First-principles data

| Formula | Symmetry | Case | Method | Remark | Result |
|---|---|---|---|---|---|
| CHCHO(a) → C₂H₂(a) + O(a) on the Rh(211) facet | - | - | optB88-vdW//rev-vdW-DF2 | not checked against measurements | reaction energy (each species adsorbed separately) -0.42 eV |
| monoclinic HfO₂(001) hydroxylated to 7.6 bridged OH groups/nm² | - | O atom (in C6H17HfN2O; bonded to H and Hf, and to Hf of the surface) of the adsorbed product of the step O-Hf(NEtMe)3* + H2O → O-Hf(NEtMe)2(OH)* + HNEtMe (earlier: Hf(NEtMe)4 binds at O-H and loses NEtMe as HNEtMe), coverage 0.95 per nm² | PBEsol ΔSCF on r2SCAN+rVV10 geometries | not checked against measurements; the product may have lower forms | core-level O 1s binding-energy shift (relative to O bonded to 2 H in gaseous H2O) -3.00 eV |
| La-Cu-Sn compound LaCu₂Sn₂ | P4/nmm | r2SCAN structure | HSE06 + Boltzmann transport with a constant mean free path | the same calculation in r2SCAN missed its lab check | ordinary weak-field Hall coefficient at 295 K (negative if electron-like) (field along a) 5.38 ×10⁻¹⁰ m³/C; ordinary weak-field Hall coefficient at 295 K (negative if electron-like) (field along c) 4.77 ×10⁻¹⁰ m³/C; ordinary weak-field Hall coefficient at 295 K (negative if electron-like) (averaged over directions) 5.18 ×10⁻¹⁰ m³/C |
| α-cristobalite SiO2(101) with 4.9 single silanols per nm² | - | C atom (in C6H19AlN3; bonded to 3 H and N; C-N 1.48 Å; one of 2 alike) of reacted Al(NMe2)3 (turned into C6H19AlN3 (with H from the slab, on O)), coverage 0.61 per nm² | r2SCAN ΔSCF on r2SCAN+rVV10 geometries | its lab check passed, but had no case like this; other products may be lower | core-level C 1s binding energy (from the vacuum level of the adsorbate-free surface, calibrated to one measured line) 291.84 eV |
| amorphous In-Ga-Zn oxide (In:Ga:Zn = 1:3:2) | - | O atom (bonded to 1 Ga and 2 Zn at 1.80 to 2.02 Å), defect-free, quenched sample 1 | LAK on r2SCAN geometries | such values missed their lab check; a learned potential made the glass | quadrupole coupling C_Q of ¹⁷O 4.17 MHz |
| c-BN | - | Mg on the B site | r²SCAN | the spin is unsure | unpaired electrons (charge +1) 2; unpaired electrons (charge 0) 1; unpaired electrons (charge -1) 0.0; local moment on the Mg atom (charge +1, in its PAW sphere) 0.05 μB |
| an O vacancy in amorphous In-Ga oxide (In:Ga = 1:2) | - | 180-atom sample no. 6 | DD-PBE0 + transition-state theory with r2SCAN prefactors | a learned potential made the glass; not checked against measurements; corrected for the glass's own relaxation | log10 of the defect's diffusivity in cm²/s (at 100 °C, Fermi level at the conduction band minimum, with trapping at charge 0) -32.1; log10 of the defect's diffusivity in cm²/s (at 200 °C, Fermi level at the conduction band minimum, with trapping at charge 0) -25.4; log10 of the defect's diffusivity in cm²/s (at 300 °C, Fermi level at the conduction band minimum, with trapping at charge 0) -21.0; log10 of the defect's diffusivity in cm²/s (at 400 °C, Fermi level at the conduction band minimum, with trapping at charge 0) -17.9 |
| Al | Fm-3m | free-standing 1.15 nm thick (111) film, 5 atomic layers, 300 K, current along [10-1] | PBEsol on rescaled r2SCAN geometries | not checked against measurements | ballistic conductance per width (Fermi level shifted by -0.2 eV) 20.4 G₀/nm; ballistic conductance per width (Fermi level shifted by -0.1 eV) 20.5 G₀/nm; ballistic conductance per width (Fermi level shifted by +0.1 eV) 20.5 G₀/nm; ballistic conductance per width (Fermi level shifted by +0.2 eV) 20.8 G₀/nm |
| a free-standing (110) film of 8 cation layers cut from monoclinic (P21/c) ZrO2 | - | at +3% biaxial strain, bare | LDA on r2SCAN+rVV10 geometries | not checked against measurements | surface energy (mean of both faces, relative to the equally strained crystal) 1.47 J/m²; energy relative to the bulk monoclinic (P21/c) phase without strain 573.0 meV per cation; energy of the equally strained crystal that it was cut from relative to the bulk monoclinic (P21/c) phase without strain 103.1 meV per cation; magnitude of the difference between its faces' vacuum levels 0.00 eV |
| rutile cell of 8 TiO₂ formula units in which 1 Ca and 2 Ta occupy Ti sites | - | lowest arrangement found, stress-free, space group Cm | r2SCAN+rVV10 | not checked against measurements | mean bond length of Ti 1.939 Å; shortest bond of Ti 1.804 Å; effective coordination number of Ti 5.3; largest displacement of Ti from its ideal site 0.28 Å; mean bond length of Ta 1.980 Å; shortest bond of Ta 1.912 Å |
| amorphous In-Ga-Zn oxide (In:Ga:Zn = 2:1:1) | - | O atom (bonded to 2 In and 1 Ga; 2.94 Å from the defect) at an O vacancy (charge +2; the missing O was bonded to 1 In and 2 Ga; nearest metals Ga at 2.3 Å, In at 2.5 Å, Ga at 2.6 Å, In at 3.1 Å and In at 3.6 Å) | r²SCAN | such values missed their lab check; a learned potential made the glass | quadrupole coupling C_Q of ¹⁷O 3.53 MHz; field-gradient asymmetry η 0.43 |
| 4H-SiC | - | As on the Si site, 4H polytype, quasi-cubic (k) Si site, charge +1, no free-carrier scattering, 1e20 defects/cm³ | HSE06 (partly with r2SCAN force constants) + T-matrix and Boltzmann transport | the same calculation in r2SCAN missed its lab check on dopants that give free carriers; the defect's scattering is probably a little low | lattice thermal conductivity at 300 K (perpendicular to c) 254 W/(m K); lattice thermal conductivity at 300 K (along c) 223 W/(m K) |
| C2/m β-Ga₂O₃ as a free-standing (010) film of 10 cation layers | - | indexed on a 12.2 × 3.0 × 5.8 Å cell, with 3 × (O replaced by 2 F) on each face per 69 Å² cell | PBEsol on r2SCAN+rVV10 geometries | not checked against measurements | surface energy (mean of both faces, relative to the crystal and free HF and H2O at 0 K) 0.24 J/m²; energy relative to the bulk β (C2/m) phase and free HF and H2O at 0 K 51.1 meV per cation; energy change from the bare film (per O replaced by 2 F, taking up HF and giving off H2O, negative if favorable) -1.618 eV; magnitude of the difference between its faces' vacuum levels 0.00 eV |
| an adlayer of atomic Ni on Al/Ni-terminated NiAl(110) | - | 0.94 nm² cell | optB88-vdW//rev-vdW-DF2 | not checked against measurements | mean formation energy per adsorbate (1.1 per nm², against Ni(s)) 0.92 eV; mean formation energy per adsorbate (17.0 per nm², against Ni(s)) 0.16 eV; mean formation energy per adsorbate (19.2 per nm², against Ni(s)) 0.22 eV |
| B at the symmetric [11̄00] tilt grain boundary with (112̄3) boundary plane in hcp Ru | - | substituting for Ru on the boundary plane, one solute atom per 0.83 nm² | r²SCAN | this method missed its lab check; the solute relaxes over 1 Å off that site | segregation energy from an interstitial site in bulk Ru (negative if bound) -0.79 eV |
| gallium phosphide (GaP) | F4̄3m | glide on (111) with slip vector 1/2[11̄0], in the shuffle set, under 3% tensile strain along the plane's normal, counting the work against that constant stress | HSE06 on r2SCAN geometries | not checked against measurements | unstable stacking fault energy (also relaxed sideways) 1472 mJ/m² |
| hexagonal La2O3 | P-3m1 | C on La's site, charge +3, spin 1, about C1 symmetry, nucleus: O with 5 La at 2.58 to 2.81 Å and 3 O at 2.73 to 2.92 Å, 4.26 Å from the atom with the most spin | HSE06 | a lower, rearranged state exists; not fully relaxed | principal ¹⁷O hyperfine value (smallest in size) 41.9 MHz; principal ¹⁷O hyperfine value (middle in size) 42.1 MHz; principal ¹⁷O hyperfine value (largest in size) -149 MHz; core-polarization part of the isotropic ¹⁷O hyperfine coupling 55.0 MHz |
| polar orthorhombic (Pca21) Hf0.5Zr0.5O2 with Ca on 3.12% of the cation sites and compensating vacancies on 1.56% of the O sites | - | stress-free, one quasi-random Zr16Hf15CaO63 cell, lowest unconstrained path found for polarization reversal in 32 formula units | r2SCAN+rVV10 | - | volume per cation site (at the transition state) 33.62 Å³; calculated band gap (at the transition state) 4.42 eV |
| He + Kr system (two neutral atoms in free space) | - | lowest electronic state found | scalar-relativistic r2SCAN | - | energy of the next electron configuration found above the lowest (0.3 Å apart) 0.61 eV; energy of the next electron configuration found above the lowest (0.35 Å apart) 0.67 eV; energy of the next electron configuration found above the lowest (0.4 Å apart) 0.76 eV; energy of the next electron configuration found above the lowest (0.45 Å apart) 0.93 eV; energy of the next electron configuration found above the lowest (0.8 Å apart) 0.65 eV; energy of the next electron configuration found above the lowest (0.9 Å apart) 0.47 eV |
| WSi2 | I4/mmm | randomly placed interstitial N atoms, 3.2 per 100 lattice sites | r2SCAN on PBEsol geometries | - | rough share of the projected density of states at the Fermi level (on W) 84 %; rough share of the projected density of states at the Fermi level (on Si) 14 %; rough share of the projected density of states at the Fermi level (on N) 2 % |
| ZrO₂ (polar orthorhombic, No. 29) doped with La and Ta on 6.25% and 6.25% of the cation sites respectively | - | (001) film at 0% biaxial strain, one quasi-random Zr28La2Ta2O64 cell | r2SCAN+rVV10 | not checked against measurements | calculated band gap (counting any defect levels) 4.10 eV |
| P + Zr system (two neutral atoms in free space) | - | lowest electronic state found, head-on collision, by centre-of-mass energy | scalar-relativistic LDA | not checked against measurements | distance of closest approach (at 1000 eV) 0.524 Å; distance of closest approach (at 3000 eV) 0.3511 Å |
| zinc-blende CdS | F4̄3m | Er on the Cd site | HSE06 | a further charge may be stable; this method missed its lab check | highest stable charge 1 e; lowest stable charge 0.00 e |
| Mo | Im3̄m | in tension along [211], other stresses relaxed | r²SCAN | - | transverse strain (perpendicular to the load and to [01-1], at 1% tensile strain) -0.4 %; transverse strain (perpendicular to the load and to [01-1], at 2.5% tensile strain) -0.8 %; transverse strain (perpendicular to the load and to [01-1], at 5% tensile strain) -1.5 %; transverse strain (perpendicular to the load and to [01-1], at 7.5% tensile strain) -2.1 %; transverse strain (perpendicular to the load and to [01-1], at 10% tensile strain) -2.5 %; transverse strain (perpendicular to the load and to [01-1], at 12.5% tensile strain) -3.0 % |